Computed values

1. Zr2C (space group P-3m1): HSEsol density of states N(E) averaged over approximately EF ± 0.4 eV 0.506 states/eV per atom
2. BaIrGaO6 (space group P312), neutral v_O center, supercell of 27 atoms: PBEsol density of states N(E) averaged over approximately EF ± 0.4 eV 0.613 states/eV per atom
3. Ti2RuNiGe2 (space group Pmn21), In_Ge center (next to 1 Ni, 3 Ru and 5 Ti), 1 in every 8 substituted: OFR2 density of states N(E) averaged over approximately EF ± 0.4 eV 0.686 states/eV per atom
4. LaCoC2 (space group Amm2): HISS density of states N(E) averaged over approximately EF ± 0.4 eV 0.068 states/eV per atom
5. AgSb3 (space group R-3m), neutral N_i center, supercell of 52 atoms: r2SCAN+SOC density of states N(E) averaged over approximately EF ± 0.4 eV 0.449 states/eV per atom
6. TaIrSi (space group Pnma), Sb_Si center, 1 in every 8 substituted: HISS density of states N(E) averaged over approximately EF ± 0.4 eV 0.188 states/eV per atom
7. Ca6Ir6Al2Ga (space group Immm): PBEsol density of states N(E) averaged over approximately EF ± 0.4 eV 0.482 states/eV per atom, E_mix (ref. Ca2Ir2Ga and Ca2Ir2Al, both Immm) -0.125 meV/atom
8. Sc2Ir3Ga (space group P-3m1), Zn substituting for Ga, 1 in 6: r²SCAN density of states N(E) averaged over approximately EF ± 0.4 eV 0.196 states/eV per atom
9. Hf4Al3 (space group Cmmm): r²SCAN density of states N(E) averaged over approximately EF ± 0.4 eV 0.439 states/eV per atom
10. infinite-layer LaNiO2, Mg_Ni center, 1 in every 8 substituted: r²SCAN density of states N(E) averaged over approximately EF ± 0.4 eV 0.091 states/eV per atom, near-EF spin polarization 9.97 %, total spin magnetic moment of the cell 1.04 Bohr magnetons, maximum spin magnetic moment on a single atom 1.014 Bohr magnetons
11. fcc cobalt metal, Hf_Co center, 1 in every 27 substituted: r2SCAN+rVV10 density of states N(E) averaged over approximately EF ± 0.4 eV 0.759 states/eV per atom, near-EF spin polarization -65.39 %, total spin magnetic moment of the cell 45.75 Bohr magnetons, maximum spin magnetic moment on a single atom 1.972 Bohr magnetons
12. Sc3PdAl3Si2 (space group P31m), Sn substituting for Si, 1 in 6: r²SCAN (remark: doubtful: the average over energy may be far from the value at the Fermi level itself, and can even change the other way) density of states N(E) averaged over approximately EF ± 0.4 eV 0.406 states/eV per atom